Computed values

DFT-r2SCAN run on Hf3ZrTi2N6 (hafnium zirconium titanium nitride) in #2, vanadium-on-titanium substitution, 1 of 4 replaced finished: lattice constant a = 3.159 Å, lattice constant b = 5.438 Å, lattice constant c = 8.325 Å, mean distance from the doped site to its 6 nearest neighbours = 2.218 Å, change in volume per atom = 0.065 %
DFT-PBEsol run on ScBC(11-20) slab in #194, film 5.8 angstroms in thickness finished: work function = 3.53 eV